First-principles data

We ran AM05 on substitutional Au on the Fe site (Au_{Fe}) in awaruite (Ni3Fe) (site fraction 1/8) and found that its density of states within about 0.4 eV of the Fermi level is 0.912 states/eV per atom, its spin polarisation near the Fermi level is -56.73 %, its net spin moment of the cell is 34.25 μB and its largest spin moment on one atom is 2.882 μB.
When substitutional Ge on the Ni site (Ge_{Ni}) in Zr3NiO [Cmcm] (site fraction 1/6) is calculated with N12, the density of states within about 0.4 eV of the Fermi level is 0.713 states/eV per atom.
We ran DFT (r2SCAN) on spinel MnFe2O4 [Fd-3m] and found that its density of states within about 0.4 eV of the Fermi level is 0.394 states/eV per atom, its spin polarisation near the Fermi level is 39.49 % and its largest spin moment on one atom is 4.238 μB. In the lab, it shows an ordered moment of 4.6 μB (spinel, for Mn, 4.2 K, tetrahedral A site, neutron diffraction).
We ran HSE12s on Mn substituting for Ni (site 3 of 4) in Ni4In3Bi3 [Pm] (25% Mn) and found that its density of states within about 0.4 eV of the Fermi level is 0.366 states/eV per atom, its spin polarisation near the Fermi level is -2.30 %, its net spin moment of the cell is 6.188 μB and its largest spin moment on one atom is 4.543 μB.
When neutral antisite Ga on the Zn sublattice (Ga_{Zn}) in Ca2LaZn2Ga2 [R-3m] (calculated in a cell of 28 atoms) is calculated with r2SCAN+SOC, the density of states within about 0.4 eV of the Fermi level is 0.486 states/eV per atom.
We ran rev-vdW-DF2 on a neutral vacant Rh site (Va_{Rh}) (4-fold site) in AgRh5Se8 [I-4m2] (calculated in a cell of 28 atoms) and found that its density of states within about 0.4 eV of the Fermi level is 0.579 states/eV per atom.
We ran rMS-RPBEl on Cu4ZnAl3 [Pmma] and found that its density of states within about 0.4 eV of the Fermi level is 0.201 states/eV per atom.
We ran r2SCAN+SOC on ordered Hf1.25Zr0.75N [Cm] and found that its density of states within about 0.4 eV of the Fermi level is 0.625 states/eV per atom.
We ran r2SCAN+SOC on Ti2VMo2 [R-3m] and found that its density of states within about 0.4 eV of the Fermi level is 1.158 states/eV per atom.
We ran r2SCAN+rVV10 on neutral O at an interstitial site (O_{i}) in CaPd4Au8 [C2/m] (calculated in a cell of 26 atoms) (remark: doubtful) and found that its density of states within about 0.4 eV of the Fermi level is 0.353 states/eV per atom.
When neutral antisite Au on the Ag sublattice (Au_{Ag}) in Mg2Au4AgZn [P4/mmm] (calculated in a cell of 32 atoms) is calculated with HSE12s, the density of states within about 0.4 eV of the Fermi level is 0.239 states/eV per atom.
We ran DFT (r2SCAN) on Sc5BiTe4 [C2/m] and found that its density of states within about 0.4 eV of the Fermi level is 0.724 states/eV per atom.
We ran mBEEF on Y8SbAs3Te4 [R-3m] and found that its density of states within about 0.4 eV of the Fermi level is 0.362 states/eV per atom.
When UV2O6 [P-31m] is calculated with DFT-PBEsol (remark: doubtful), the density of states within about 0.4 eV of the Fermi level is 0.746 states/eV per atom and the spin polarisation near the Fermi level is 86.17 %.
We ran r2SCAN+rVV10 on a neutral vacant Co site (Va_{Co}) (next to 6 Co, 6 Ga and 2 Ge) in Co6Ga5Ge [Cmmm] (calculated in a cell of 36 atoms) and found that its density of states within about 0.4 eV of the Fermi level is 0.445 states/eV per atom, its spin polarisation near the Fermi level is 18.43 %, its net spin moment of the cell is 7.996 μB and its largest spin moment on one atom is 0.821 μB.
We ran HSE12s on Mg2NiAg [P4/mmm] and found that its density of states within about 0.4 eV of the Fermi level is 0.321 states/eV per atom.
We ran rMS-RPBEl on substitutional In on the Mg site (In_{Mg}) in Mg2YPd5 [I4/mmm] (site fraction 1/8) and found that its density of states within about 0.4 eV of the Fermi level is 0.334 states/eV per atom.
We ran DFT-PBEsol on substitutional Ir on the Co site (Ir_{Co}) (next to 9 Co and 3 Ni) in Co3Ni2Cu2 [R3m] (with 8.33% iridium) and found that its density of states within about 0.4 eV of the Fermi level is 1.039 states/eV per atom, its spin polarisation near the Fermi level is -50.65 %, its net spin moment of the cell is 22.39 μB and its largest spin moment on one atom is 1.734 μB.
We ran OFR2 on a neutral vacant In site (Va_{In}) in AgZn4In [F-43m] (calculated in a cell of 24 atoms) (remark: doubtful) and found that its density of states within about 0.4 eV of the Fermi level is 0.305 states/eV per atom.
When Bi substituting for Ge (site 1 of 2) in hexagonal Pd2Ge [P-62m] (5.56% Bi) is calculated with hybrid DFT (HSE06), the density of states within about 0.4 eV of the Fermi level is 0.170 states/eV per atom.
We ran r2SCAN+SOC on substitutional Hf on the Zr site (Hf_{Zr}) (site 3 of 7) in Zr7TaC4N4 [Pm] (site fraction 1/21) and found that its density of states within about 0.4 eV of the Fermi level is 0.290 states/eV per atom.
When Y6AuAg5 [P2/m] is calculated with HSE12, the density of states within about 0.4 eV of the Fermi level is 0.505 states/eV per atom.
When substitutional Ti on the Cr site (Ti_{Cr}) (site 1 of 3) in W5Cr3N8 [P3m1] (with 16.7% titanium) is calculated with optB88-vdW, the density of states within about 0.4 eV of the Fermi level is 0.517 states/eV per atom, the spin polarisation near the Fermi level is 17.88 %, the net spin moment of the cell is 9.374 μB and the largest spin moment on one atom is 1.848 μB.
When substitutional Se on the O site (Se_{O}) (site 2 of 3) in Sr4Fe4O11 [Cmmm] (site fraction 1/22) is calculated with mBEEF (remark: not the ground state), the density of states within about 0.4 eV of the Fermi level is 0.201 states/eV per atom, the spin polarisation near the Fermi level is -46.35 %, the net spin moment of the cell is 34.81 μB and the largest spin moment on one atom is 3.930 μB.
When a neutral H interstitial in Ag4SnBi [F-43m] (24-atom cell) is calculated with hybrid DFT (HSE06), the density of states within about 0.4 eV of the Fermi level is 0.285 states/eV per atom.
When RhCu2 [P-3m1] is calculated with vdW-DF, the density of states within about 0.4 eV of the Fermi level is 0.750 states/eV per atom.
We ran vdW-DF2 on SrMg6Sn2 [P4/mmm] (remark: doubtful) and found that its density of states within about 0.4 eV of the Fermi level is 0.374 states/eV per atom.
We ran DFT-PBEsol on Ag5Cu3 [P-4m2] and found that its density of states within about 0.4 eV of the Fermi level is 0.287 states/eV per atom.
When substitutional B on the C site (B_{C}) (next to 3 C) in GeSiC3 [Imm2] (site fraction 1/30) is calculated with DFT (LDA), the density of states within about 0.4 eV of the Fermi level is 0.086 states/eV per atom.
When BaSrGe2 [Pmc21] is calculated with DFT (r2SCAN), the density of states within about 0.4 eV of the Fermi level is 0.375 states/eV per atom.
We ran DFT (r2SCAN) on substitutional vanadium on the Nb site in NbRh2Pt [P4/mmm] (site fraction 1/8) and found that its density of states within about 0.4 eV of the Fermi level is 0.623 states/eV per atom.
We ran TM on neutral F at an interstitial site (F_{i}) in CrSb3S8 [R-3m] (calculated in a cell of 24 atoms) and found that its density of states within about 0.4 eV of the Fermi level is 0.280 states/eV per atom, its spin polarisation near the Fermi level is -6.14 %, its net spin moment of the cell is 2.685 μB and its largest spin moment on one atom is 2.299 μB.